| crystal | method | remark | result |
|---|---|---|---|
| largely disordered IrSr/amorphous Al2O3, with 4.5 interfacial O atoms per nm² | r²SCAN | a learned potential made the glass | work function Φ of the detached electrode 2.664 eV |
| HfZn on amorphous HfO2 | r²SCAN | a learned potential made the glass | work function Φ of the detached electrode 3.620 eV; unrelaxed work of separation 2.855 J m-2 |
| largely disordered LaPt on amorphous HfO2 with 7 O/nm² between them | r²SCAN | a learned potential made the glass | work function Φ of the detached electrode 3.371 eV |
| Re3Sc on amorphous ZrO2 | r²SCAN | a learned potential made the glass | work function Φ of the detached electrode 3.267 eV; unrelaxed work of separation 4.062 J m-2 |